First-principles data

| compound | system | method | remark | result |
|---|---|---|---|---|
| a free-standing (211) film of 2 cation layers cut from antipolar orthorhombic (Pbca) ZrO2 | indexed on a 10.1 × 5.3 × 5.1 Å cell, bare | r²SCAN+rVV10 | not checked against measurements; it may have no barrier to the lower form; only metastable | mean bond length in cation plane 1 from each surface, averaged over both sides 2.122 Å |
| freestanding HfO2 membrane with (011) faces and 8 cation layers, derived from the monoclinic P21/c polymorph | at -1.5% biaxial strain, bare | r²SCAN+rVV10 | not checked against measurements | mean bond length in cation plane 1 from each surface, averaged over both sides 2.061 Å; mean bond length in cation plane 2 from each surface, averaged over both sides 2.102 Å; mean bond length in cation plane 3 from each surface, averaged over both sides 2.120 Å; mean bond length in cation plane 4 from each surface, averaged over both sides 2.119 Å |